Crystal	Space group	Case	Functional	Remark	Isotropic ²⁹Si hyperfine coupling a [MHz]	Axial ²⁹Si hyperfine coupling b (A∥ = a + 2b) [MHz]
diamond cubic elemental silicon	Fd3̄m	Sn_Si–Cᵢ, charge +1, spin 1/2, about Cs symmetry, nucleus: Si with 1 C at 1.78 Å and 3 Si at 2.31 to 2.65 Å, 1.78 Å from the atom with the most spin	PBEsol on HSE06 geometries	sensitive to the k-mesh; rough, as it's sensitive to the k-mesh; the isotropic part lacks core polarization	7.77	-0.18